Simulation summary

[DFT-r2SCAN] YMoN3 in C2/c, no. 15, at T = 600 K: lattice thermal conductivity κL = 3.2 W m-1 K-1, isotopically pure lattice thermal conductivity = 3.2 W m-1 K-1, κph with boundary scattering for 100 nm grains = 2.7 W m-1 K-1, lattice thermal diffusivity (D_lat) = 1.3 mm²/s, volumetric specific heat at constant volume = 2.53 MJ/(m³ K), anharmonic phonon line width in % of frequency (heat-capacity-weighted average) = 3.9
[r2SCAN+SOC] Sb2Te3 in C2/m, electrons (remark: The undoped crystal's own electrons and holes change the coefficient by 10 μV/K or more up to 10¹⁹ per cm³ at 600 K and up to 10²⁰ at 900 K, and the second set's often at heavier doping and lower temperature too. Those values hang on the gap, and on giving electrons and holes the same relaxation time. r2SCAN usually makes a gap too narrow. HSE06 gives these bands a gap of 0.38 eV): thermopower S with 1e+18 carriers/cm³ at 900 K = -52 uV/K, thermopower S with 1e+19 carriers/cm³ at 900 K = -115 uV/K, thermopower S with 1e+20 carriers/cm³ at 900 K = -177 uV/K, thermopower S with 1e+21 carriers/cm³ at 900 K = -68 uV/K
[r2SCAN+rVV10] GeSbS in Pnna, no. 52, at T = 300 K: ω at 50% κph accumulation (100 nm grains) = 36 cm⁻¹, ω at 90% κph accumulation (100 nm grains) = 108 cm⁻¹
[DFT-r2SCAN] HfAu2 in I4/mmm, no. 139: rate of change of the top mode's frequency with pressure = 2.1 cm-1/GPa, mode Grüneisen parameter γ of the highest optical phonon = 2.40, minimum mode Grüneisen parameter γ_min (ω ≥ 50 cm-1) = 2.1, bulk modulus (K) = 168 GPa